## chalcopyrite GaCuSe2 (I-42d), with r2SCAN cell and atomic positions
G0W0@r2SCAN results
calculated bandgap energy: 1.34 eV
measured: band gap 1.63 eV (chalcopyrite, 298 K)

## NpLi3Cl8 (R-3m)
r2SCAN+rVV10 results
calculated bandgap energy: 0.73 eV

## tetragonal InAgS2, with r2SCAN cell and atomic positions
G0W0@r2SCAN, plus r2SCAN's shift by spin-orbit coupling results
calculated bandgap energy: 1.70 eV
measured: band gap 1.9 eV (chalcopyrite)

## ThCu2P2 (P-3m1)
GW (G0W0@HSE06) results
calculated bandgap energy: 0.34 eV

## CrCuRb2Se4 (Fddd)
HSE06 hybrid DFT results
calculated bandgap energy: 0.31 eV

## Np3MnK4S8 (R-3m)
HSE06 hybrid DFT results
calculated bandgap energy: 0.47 eV

## Ti3AtCl7 (P1)
r2SCAN+U+rVV10 results
calculated bandgap energy: 0.96 eV

## AgTeO5N (Pbcn)
GW (G0W0@r2SCAN) results
calculated bandgap energy: 4.47 eV